First-principles data

formula & space group & theory & heat of formation [eV/atom] \\
\hline
ZnGa2ON2 & Cmc21 & HSE06 hybrid DFT & -0.87 \\
nickel iridium silicide NiIrSi & Pnma & r2SCAN meta-GGA & -0.55 \\